{"formula": "Sn₃S₅Se", "sg": "P3m1", "case": "phosphorus incorporated on the sulfur sublattice (PS) (site 1 of 5), 1 out of 20", "xc": "DFT-LDA", "remark": "doubtful", "net spin magnetic moment per cell [Bohr magnetons]": 0.056, "maximum site-projected spin moment [Bohr magnetons]": 0.014}
{"formula": "wurtzite MgTe", "sg": "P63mc", "case": "neutral Cu interstitial, under -0.75% of biaxial strain in the (0001) plane, 36-atom cell", "xc": "GGA-PBE", "remark": "doubtful: the moment doesn't fit the electron count, so bands are partly filled on this k-mesh", "net spin magnetic moment per cell [Bohr magnetons]": 0.746, "maximum site-projected spin moment [Bohr magnetons]": 0.119}